Computed values

α-VIr in No. 65 / rev-vdW-DF2 / density of states within about 0.4 eV of the Fermi energy 0.733 states/eV per atom
Y2GaSn2 in No. 71 / GGA-PBEsol / density of states within about 0.4 eV of the Fermi energy 0.515 states/eV per atom
BaSrCa2Ag2 in No. 12, 2/2 superlattice / DFT-LDA / density of states within about 0.4 eV of the Fermi energy 0.860 states/eV per atom
YSiGe in No. 119, 1/1 superlattice / HSE12s / density of states within about 0.4 eV of the Fermi energy 0.313 states/eV per atom
Ti3Al in No. 59 / r²SCAN / density of states within about 0.4 eV of the Fermi energy 0.927 states/eV per atom
TiTaWCo in F-43m / MVS / density of states within about 0.4 eV of the Fermi energy 0.600 states/eV per atom
YInAl2 in No. 123 / GGA-PBEsol / density of states within about 0.4 eV of the Fermi energy 0.364 states/eV per atom / G_VRH 49.97 GPa / Hill-averaged Young's modulus 122.3 GPa / C11 136.7 GPa / C12 47.65 GPa / C13 38.85 GPa
UCo2Pt2Sn in No. 115, 2/2 superlattice / PBEsol+SOC (remark: doubtful) / density of states within about 0.4 eV of the Fermi energy 1.376 states/eV per atom / max. atomic spin moment ms 1.253 μ_B / maximum absolute local orbital moment 1.200 μ_B
Hf4ZnSn in P4/mmm, 1 + 1 superlattice / r²SCAN / density of states within about 0.4 eV of the Fermi energy 0.565 states/eV per atom
YZrCo2Al in No. 44 / GGA-PBEsol / density of states within about 0.4 eV of the Fermi energy 0.953 states/eV per atom
In2Al2N3As in P3m1 / GGA-PBEsol / density of states within about 0.4 eV of the Fermi energy 0.090 states/eV per atom
ZrTiMo2Mg2C2 in No. 156, 1/1 superlattice / HSE12 / density of states within about 0.4 eV of the Fermi energy 0.478 states/eV per atom